Calculated properties

Formula, Space group, Case, Functional, Remark, Hole mass (harmonic mean over directions) [m_e]
Ba3SrZr2O8, Amm2, uniaxial strain ε = +1.5% along [001], mBJ, doubtful, 1.944
PbSnPAs, R3m, -, revPBE+D3(BJ), -, 0.396